With r2SCAN, we obtain for the (110) surface of Cu2MnGeS4 (Pmn21) a surface energy of 0.37 J/m². Calculations on Rb2Pb2O3 (I213) with HSEsol yield a net moment of 0.00 μB per atom. Calculations on FePd6Bi (Fm-3m) with r2SCAN yield a bulk modulus of 163 GPa. Calculations on the (01-13) Cu2GaSc3 surface (P-3m1) with r2SCAN yield a work function of 3.58 eV. Calculations on Ca4Fe9O17 (C2) with r2SCAN yield a shear modulus of 61 GPa and a Young's modulus of 161 GPa. Calculations on the (301) Ca2GaGeN surface (P21/m) with r2SCAN yield a surface energy of 0.84 J/m². With r2SCAN, we obtain for Ga-1212 (Cu2GaO7Sr2Y) a theoretical band gap of 0.47 eV. With r²SCAN+U, we obtain for AsCrO5Zn (C2/c) an energy of formation of -1.79 eV per atom. With r²SCAN+rVV10, we obtain for GeSbSe (C2/m) a bulk modulus of 25 GPa. Calculations on Al2O4Sn (Ama2) with r²SCAN+rVV10 yield an energy of formation of -2.72 eV per atom. Calculations on Co2CuGd2 (Immm) with r2SCAN yield a largest atomic moment of 7.24 μB, a magnetisation of 1.60 T, a size of the spin polarisation at Fermi level of 10 % and a lead of parallel spins over the best other order of -56 meV per magnetic atom. Calculations on Rh3Y (P63/mmc) with r2SCAN yield a bulk modulus of 181 GPa. Calculations on the (31-2) surface of Fe3Ir8 (C2/m) with r2SCAN yield a work function of 5.25 eV. Calculations on Mn2Sn3O8 (C2/m) with r²SCAN+U yield a bulk modulus of 131 GPa. Calculations on NbRuSi (Ima2) with r2SCAN yield an energy of formation of -0.71 eV per atom. Calculations on the (101) face of diphosphorus tetrachloride (P2Cl4) (P-1) with r²SCAN+rVV10 yield a surface energy of 0.10 J/m². With AFQMC on cohesion (against r²SCAN+rVV10), we obtain for Ag3AuS2 (R-3m) a correction by AFQMC to the cohesive energy of -0.20 eV per atom. Calculations on Li2BeSiO4 (Pc) with HSE06, without spin-orbit coupling yield a theoretical band gap in the cell of 8.11 eV. Calculations on the (011) surface of VRe2O9 (Cmc21) with r²SCAN+rVV10 (remark: may be polar) yield a surface energy of 0.33 J/m². With r²SCAN+rVV10, we obtain for Sr3P4 (Fdd2) an energy of formation of -1.16 eV per atom. With r2SCAN, we obtain for AlGeNi6 (P4/mmm) a net moment of 0.16 μB per atom. With derived from diffusion Monte Carlo on cohesion (with LDA's fixed nodes) and from the RPA on formation and cohesion (on r²SCAN's orbitals), we obtain for C5H11PN2F4 (P-1) a shortfall of the RPA's cohesive energy of 0.23 eV per atom. With HSE06, we obtain for Na2P2Si (Ibam) a theoretical band gap of 1.58 eV. With PBEsol against the same mixture relaxed again, we obtain for dicobalt germanide (Co2Ge) (Pnma) (compare: mixture) an energy in PBEsol above the mixture of its competing phases of -19 meV per atom.